Computed values

When Ir3Zn (Pmmm) is calculated with DFT-HSE06, the lowest optical phonon at the zone centre (negative if imaginary) is 128.0 cm⁻¹. We ran DFT-r2SCAN on ordered HgBe₂S₁.₅Se₁.₅ (#156) and found that its lowest optical phonon at the zone centre (negative if imaginary) is 24.07 cm⁻¹. We ran DFT-r2SCAN on RhNiCu (#156) and found that its lowest optical phonon at the zone centre (negative if imaginary) is 107.5 cm⁻¹. We ran DFT-PBEsol on indium orthoniobate (InNbO₄) (#12) and found that its lowest optical phonon at the zone centre (negative if imaginary) is 78.62 cm⁻¹, its mean electronic relative permittivity is 4.552 and its long-wavelength refractive index (mean over directions) is 2.134. When RhIr₇ (#225) is calculated with DFT-r2SCAN, the lowest optical phonon at the zone centre (negative if imaginary) is 110.9 cm⁻¹. We ran SevenNet-l3i5 (machine-learned potential) on Cd4Pb2Se3STe2 (C2) and found that its lowest optical phonon at the zone centre (negative if imaginary) is 19.01 cm⁻¹. When MgAuIn (#216) is calculated with DFT-PBEsol, the lowest optical phonon at the zone centre (negative if imaginary) is 128.2 cm⁻¹, the electron-phonon coupling constant λ is 0.317 and the electrons' mean free path at 300 K is 17.97 nm. We ran HSE06+D3 on LaFClI (#160) (under biaxial strain of +1.5% in the (0001) plane) and found that its lowest optical phonon at the zone centre (negative if imaginary) is 76.52 cm⁻¹. When V₆C₅ (#12) (constrained to the Nb₆C₅ lattice) is calculated with DFT-PBEsol, the lowest optical phonon at the zone centre (negative if imaginary) is 157.6 cm⁻¹. When NaMgBiO4 (I-4) (at 20 GPa) is calculated with DFT-HSE06, the lowest optical phonon at the zone centre (negative if imaginary) is 89.76 cm⁻¹. We ran DFT-PBEsol on ordered Mg₀.₂₅Cd₀.₂₅Zn₀.₅Se₀.₅S₀.₅ (#5) ((001) biaxial strain, ε∥ = -2.25%, ε⊥ = 0) and found that its lowest optical phonon at the zone centre (negative if imaginary) is 57.29 cm⁻¹. We ran DFT-r2SCAN on Ba₂IrCu (#160) (under biaxial strain of -1.5% in the (0001) plane) and found that its lowest optical phonon at the zone centre (negative if imaginary) is 56.26 cm⁻¹. When antifluorite sodium monoxide is calculated with DFT-PBEsol, the lowest optical phonon at the zone centre (negative if imaginary) is 238.3 cm⁻¹, the mean lattice thermal conductivity at 300 K is 8.146 W/(m K) and the mean lattice thermal conductivity at 300 K with a single isotope of each element is 8.147 W/(m K). We ran DFT-HSE06 on La₂MnFeO₆ (#148) and found that its lowest optical phonon at the zone centre (negative if imaginary) is 65.06 cm⁻¹. We ran MEAM (force field) on L10 CoPt (P4/mmm) (+2% uniaxial strain along [001]) and found that its lowest optical phonon at the zone centre (negative if imaginary) is 170.7 cm⁻¹. When barium tritelluride (BaTe₃) (#63) is calculated with DFT (LDA), the lowest optical phonon at the zone centre (negative if imaginary) is 21.45 cm⁻¹. We ran vdW-DF3-opt2 on V₃PtN (#221) and found that its lowest optical phonon at the zone centre (negative if imaginary) is 149.7 cm⁻¹. We ran DFT-r2SCAN on CsBeBrCl₂ (#9) (-1.2% [100] uniaxial strain) and found that its lowest optical phonon at the zone centre (negative if imaginary) is 31.22 cm⁻¹, its mean electronic relative permittivity is 2.571 and its long-wavelength refractive index (mean over directions) is 1.604. We ran GAM on chalcopyrite CdGeAs2 (I-42d) (+3% uniaxial strain along [110], other dimensions held) and found that its lowest optical phonon at the zone centre (negative if imaginary) is 48.10 cm⁻¹. When hexagonal MnCoGe (#194) ((101̄0) biaxial strain, ε∥ = +2.4%, ε⊥ = 0) is calculated with DFT-PBEsol, the lowest optical phonon at the zone centre (negative if imaginary) is 103.0 cm⁻¹. We ran DFT-HSE06 on Sc2SnSb (R-3m) (on the lattice of Sc2SnAs) and found that its lowest optical phonon at the zone centre (negative if imaginary) is 121.9 cm⁻¹. We ran DFT-PBEsol on Cs₂SnCl₅I (#107) (constrained to the Cs₂GeCl₅I lattice) and found that its lowest optical phonon at the zone centre (negative if imaginary) is 32.36 cm⁻¹, its mean electronic relative permittivity is 3.464 and its long-wavelength refractive index (mean over directions) is 1.861. When ordered AlAs₀.₂Sb₀.₈ (#160) (under biaxial strain of -1.6% in the (0001) plane) is calculated with DFT-r2SCAN, the lowest optical phonon at the zone centre (negative if imaginary) is 40.12 cm⁻¹, the mean lattice thermal conductivity at 300 K is 35.23 W/(m K), the lattice thermal conductivity across the c axis at 300 K is 38.69 W/(m K) and the mean lattice thermal conductivity at 300 K with a single isotope of each element is 36.05 W/(m K). We ran PET-OMat-S (machine-learned potential) on Gd2MnFe2 (Immm) (at 5 GPa) and found that its lowest optical phonon at the zone centre (negative if imaginary) is 93.91 cm⁻¹. We ran DFT-PBEsol on Mg3Zn2O5 (C2/m) and found that its lowest optical phonon at the zone centre (negative if imaginary) is 134.3 cm⁻¹. When SrRhSn (P4/nmm) is calculated with rev-vdW-DF2, the lowest optical phonon at the zone centre (negative if imaginary) is 72.00 cm⁻¹. We ran DFT-r2SCAN on NiIr₃ (#221) and found that its lowest optical phonon at the zone centre (negative if imaginary) is 116.1 cm⁻¹. When K2H2Se (C2/c) is calculated with PBEsol+SOC, the lowest optical phonon at the zone centre (negative if imaginary) is -105.7 cm⁻¹. We ran DFT-HSE06 on LiScNiSi (#216) ((001) biaxial strain, ε∥ = +2.4%, ε⊥ = 0) and found that its lowest optical phonon at the zone centre (negative if imaginary) is 188.6 cm⁻¹. When LaTeF (#129) is calculated with PET-MAD-S 1.6 (machine-learned potential), the lowest optical phonon at the zone centre (negative if imaginary) is 62.40 cm⁻¹, the mean lattice thermal conductivity at 300 K is 1.893 W/(m K), the lattice thermal conductivity across the c axis at 300 K is 2.193 W/(m K), the lattice thermal conductivity along the c axis at 300 K is 1.292 W/(m K) and the mean lattice thermal conductivity at 300 K with a single isotope of each element is 1.905 W/(m K). When ordered In₀.₂₅Al₀.₇₅Sb₀.₅As₀.₅ (#8) (under biaxial strain of -1.6% in the (010) plane) is calculated with DFT-PBEsol, the lowest optical phonon at the zone centre (negative if imaginary) is 32.33 cm⁻¹. We ran DFT-r2SCAN on B₃N₂P (#119) (under biaxial strain of -0.75% in the (110) plane) and found that its lowest optical phonon at the zone centre (negative if imaginary) is 368.5 cm⁻¹.